First-principles data

With r²SCAN+SOC, we obtain for the (11-20) surface of Al2In2N3P in P3m1 (t_film = 6.8 Å) a calculated min. direct gap of 1.064 eV.
Calculations on the (11-20) surface of MgTi5 in P-6m2 (5.8 Å film) with DFT (r2SCAN) yield a density of states within about 0.2 eV of the Fermi energy of 1.108 states/eV per atom.